First-principles data

compound  symmetry  functional  remark  CBM effective mass [mₑ]
MgMoN2  P63mc  HSE06  -  0.52
SnNaAs  P3m1, #156  HSE06  -  0.23
Cs2Li4Br5Cl  I-42m  r²SCAN  -  0.38
Nb₂AlLuO₈  Cm, #8  r²SCAN+D3(BJ)  -  1.25
ScSr₂O₃Cl  P4/nmm, #129  PBEsol  -  0.49
SrSb₂Sc₂O₇  R32, #155  PBEsol  -  1.45
Ga₂BiLaO₆  R3, #146  PBEsol  -  0.46
Pb₂HfGeO₈  Cmm2, #35  PBEsol  doubtful: the gap is so narrow that the bands may be inverted  0.17
ZnMnIn₂F₆  Fm3̄m, #225  r²SCAN  -  0.43
BiLaRa₂O₆  C2/m, #12  PBEsol  -  0.44
ZnCa₂Te₃  P3̄m1, #164  PBEsol  -  0.33
PtSn₂Se₃S₃  P1, #1  r²SCAN+rVV10  -  0.46
Li₂TeI₆  R3̄, #148  optB88-vdW  -  1.04
SnMgS₂  P3m1, #156  SCAN  doubtful  0.57
ScNa₂CsCl₆  R3, #146  HSE06  doubtful  6.35
SnInBaH  P3m1, #156  vdW-DF-C09  -  0.05
NiMg₅O₆  C2/m, #12  r²SCAN  doubtful  4.66
Sr4GeSeI2  P2/m  r²SCAN  -  0.35
Cu₄InLa₃O₈  R3̄m, #166  vdW-DF  -  0.52
LiNbF6  C2/m  r²SCAN  doubtful  7.81
AuRb₃SeS  R3c, #161  r²SCAN  -  0.45
WSnS2Te2  C2  r²SCAN  doubtful  0.99
TiBaF₆  Fm3̄m, #225  HSEsol  doubtful  4.25
MgCaLi₂Br₆  R3, #146  r²SCAN+D3(BJ)  -  0.35